DFT (r2SCAN) gives ordered Zr0.5Ti2.5Co2 (P4/mmm, #123) a field gradient Vzz (Zr) of -4.05 ×10²¹ V/m², a field gradient's asymmetry (Zr) of 0.00, a quadrupole coupling size (Zr) of 17.2 MHz and a highest NQR line (Zr) of 5.17 MHz.
r2SCAN+rVV10 predicts that C28H32CdO9 (C2) has a field gradient Vzz (Cd) of -4.82 ×10²¹ V/m² and a field gradient's asymmetry (Cd) of 0.52.
DFT (r2SCAN) predicts that MgNi3N (Pm-3m, #221) has a field gradient Vzz (Mg) of 0.00 ×10²¹ V/m², a field gradient Vzz (Ni) of 3.78 ×10²¹ V/m², a field gradient's asymmetry (Ni) of 0.00, a quadrupole coupling size (Ni) of 14.8 MHz, a highest NQR line (Ni) of 7.40 MHz and a field gradient Vzz (N) of 0.00 ×10²¹ V/m².
DFT (r2SCAN) gives EuPb3 (Pm-3m) a field gradient Vzz (Pb) of 31.9 ×10²¹ V/m² and a field gradient's asymmetry (Pb) of 0.03.
r2SCAN+rVV10 gives Tl2BaSn2S4 (C2/m, #12) a field gradient Vzz (Tl) of -9.45 ×10²¹ V/m², a field gradient's asymmetry (Tl) of 0.49, a field gradient Vzz (Ba) of -13.4 ×10²¹ V/m², a field gradient's asymmetry (Ba) of 0.37, a quadrupole coupling size (Ba) of 76.3 MHz and a highest NQR line (Ba) of 39.0 MHz.
r2SCAN+rVV10 predicts that Cs5As2Br12 (R-3m, #166) has a field gradient Vzz (As) of -0.36 ×10²¹ V/m², a field gradient's asymmetry (As) of 0.00, a quadrupole coupling size (As) of 2.72 MHz and a highest NQR line (As) of 1.36 MHz.
DFT (r2SCAN) gives CaNiGa (P4/nmm) a field gradient Vzz (Ca) of -0.15 ×10²¹ V/m², a field gradient's asymmetry (Ca) of 0.00, a quadrupole coupling size (Ca) of 0.151 MHz, a highest NQR line (Ca) of 0.032 MHz, a field gradient Vzz (Ni) of 0.95 ×10²¹ V/m² and a field gradient's asymmetry (Ni) of 0.00.
DFT (r2SCAN) gives Y2FeIr4Ge3 (P-4m2, #115) a field gradient Vzz (Y) of -2.60 ×10²¹ V/m², a field gradient's asymmetry (Y) of 0.96, a field gradient Vzz (Fe) of 0.50 ×10²¹ V/m² and a field gradient's asymmetry (Fe) of 0.00.